With r²SCAN, we obtain for CdHg3ZnS5 (Cm) a theoretical widest band gap in the vicinity of the Fermi level of 0.338 eV and a theoretical HOMO-LUMO gap of 0.338 eV.
With OFR2, we obtain for the V(Ga)⁰ defect (site 6 of 6) in As1 Ga6 P2 Sb3 (P1) (supercell size: 24 atoms, reference: pure elements) (remark: doubtful: it includes the strain energy of another functional's geometry) a formation energy of 2.40 eV.
Calculations on Ag1 Pd1 Sb4 (P4/mmm) with PBEsol+DMFT yield a theoretical electronic band gap of 0.00 eV.
Calculations on Cd5 Hg1 Te6 (C2) with MACE-MPA-0 (machine-learned potential) yield an average volume per atom of 36.8 Å³/atom.
With r2SCAN-L, we obtain for the V(Pt)⁰ defect (site 1 of 3) in Ge4 Ir1 Pt3 (Pm) (32 atoms/cell) a DOS near EF (about ±0.4 eV) of 0.278 states/eV per atom.
With r²SCAN, we obtain for a neutral Pd-on-Mg antisite (14-fold site) in Mg3Pd4Al (I4/mmm) (32-atom cell) a DOS near EF (about ±0.4 eV) of 0.359 states/eV per atom.
With HSE06, we obtain for PdZrAs2 (P4/nmm) a DOS near EF (about ±0.2 eV) of 0.353 states/eV per atom.
With r²SCAN, we obtain for the Bi(Zr)⁰ defect in Bi1 Zr1 (P2₁3) (32 atoms/cell) a greatest distance moved by any host atom of 0.180 Å.
With HSE06, we obtain for Br substituting for Se (site 2 of 4) in Cd3Zn5Se4Te4 (R3m) (8.33% Br) a theoretical HOMO-LUMO gap of 0.000 eV.
With PBEsol, we obtain for the V(H)⁰ defect (1-fold site) in H5 K3 Mn1 (I4/mcm) (36 atoms/cell) (remark: not the ground state) a theoretical widest band gap in the vicinity of the Fermi level of 0.949 eV and a theoretical HOMO-LUMO gap of 0.209 eV.
With r²SCAN, we obtain for the Al1 Co1 Cu2 (010) surface (C2/m) (4.0 Å thick film) (remark: doubtful) a DOS near EF (about ±0.2 eV) of 0.389 states/eV per atom.
With r2SCAN+D4, we obtain for the Ca5 Mg1 S6 (010) surface (C2/m) (5.9 Å thick film) an electron affinity of 2.12 eV.
Calculations on the Cu1 Ni1 Zr2 (001) surface (P2₁/m) (5.9 Å thick film) with PBEsol+DMFT yield a max. long-lived d moment (PM state) of 0.051 μ_B, a largest equal-time local magnetic moment of any d shell of 1.029 μ_B and a mass enhancement m*/m of 1.056.
With r²SCAN, we obtain for the V(Al)⁰ defect (next to 3 As and 1 Sb) in Al6 As4 P1 Sb1 (Pm) (24 atoms/cell) a mean outward relaxation of the nearest neighbours around the defect of -0.171 Å and a greatest distance moved by any host atom of 0.518 Å.
With OFR2, we obtain for Co1 Nb2 Rh1 (P4/mmm) (remark: doubtful: it includes the strain energy of another functional's geometry) a ΔEf of -0.23 eV atom⁻¹.
Calculations on the Mo6 Nb2 W1 (100) surface (C2/m) (6.1 Å thick film) with HSEsol (remark: doubtful: it includes the strain energy of another functional's geometry) yield a surface energy of 3.69 J/m^2.
With PBEsol, we obtain for Co1 Cr1 V2 (P4/mmm) a compression modulus of 234 GPa.
Calculations on Cr1 Ta2 (I4/mmm) with HSE06 yield a DOS near EF (about ±0.2 eV) of 0.834 states/eV per atom and a mean magnitude of the group velocity on the Fermi surface of 4.482 10⁵ m/s.
Calculations on Ru substituting for In in InNbO4 (P2/c) (1 in 4) with HSE06 yield a theoretical widest band gap in the vicinity of the Fermi level of 2.224 eV, a theoretical HOMO-LUMO gap of 2.224 eV, a net magnetic moment of the simulation cell (spin only) of 1 μ_B and a highest spin moment of any atom of 0.732 μ_B.
Calculations on the (100) surface of Cs2TlCl5 (I4mm) (15.4 Å film) with HSE06 yield an IP of 8.00 eV.
With PBEsol, we obtain for the Sn(In) defect (site 3 of 3) in As8 Ga1 In7 (I4̄m2) (sublattice concentration 1/14) a substitutional energy of 0.66 eV.
Calculations on RbAgCl3 (C2/c) with r²SCAN yield a density of 3.345 g/cm^3, an average distance from each atom to its closest neighbor of 2.553 Å, a unit cell dimension a of 16.05 Å, a b-axis length of 4.390 Å, a c of 9.966 Å and a β (conventional cell) of 122.0 degrees.
With HSE06, we obtain for MgCd2Zn3O6 (P31m) (remark: doubtful: it includes the strain energy of another functional's geometry) a ΔEf of -1.54 eV atom⁻¹.
With r²SCAN, we obtain for a neutral F vacancy (6-fold site) in Rb2KMnF6 (I4/m) (30-atom cell, from the pure elements) a formation energy of 4.55 eV.
With HSE06, we obtain for a neutral Y-on-In antisite (site 1 of 3) in Y2Sc3In3N8 (P-4m2) (32-atom cell) a theoretical widest band gap in the vicinity of the Fermi level of 1.828 eV and a theoretical HOMO-LUMO gap of 1.828 eV.
Calculations on BaY2O4 (Fd-3m) with PBEsol yield a ΔEf of -3.36 eV atom⁻¹.
With r²SCAN, we obtain for the Ge(Si) defect (next to 3 Co, 5 Hf and 1 Si) in Co1 Hf2 Si2 (C2/m) (sublattice concentration 1/12) a DOS near EF (about ±0.4 eV) of 0.561 states/eV per atom.
Calculations on a (001) thin film of Ge1 Ir1 Se1 (~14 Å thick, indexed on the ordered crystal's axes, outermost Se replaced by Te) with N12 (remark: doubtful: the average over energy may be far from the value at the Fermi level itself, and can even change the other way) yield a DOS near EF (about ±0.2 eV) of 0.258 states/eV per atom.
With PBEsol, we obtain for the Cu1 Ga2 Pd3 (110) surface (P4/mmm) (4.4 Å thick film) a surface energy of 1.19 J/m^2.
With HSE06, we obtain for the (11-20) surface of GaAlBi2 (R3m) (11.2 Å film) an electron affinity of 3.93 eV.
With SOGGA11, we obtain for Ba6Au3AsP2 (Immm) (remark: doubtful) a directionally averaged hole effective mass (harmonic mean) of 0.228 mₑ.
Calculations on S4 Sb2 Sr3 Te2 (R3̄m) with r2SCAN+D3(BJ) yield a unit cell dimension a of 4.214 Å and a c of 61.25 Å.